| compound | method | remark | hole barrier from the first layer into the second [eV] |
|---|---|---|---|
| β-Al1.25Ga0.75O3/β-AlGaO3 heterostructure, (010) orientation, at the in-plane lattice constant of β-Ga2O3 | a dielectric-dependent hybrid + spin-orbit coupling | this method failed a lab check: barrier for holes | -0.0647 |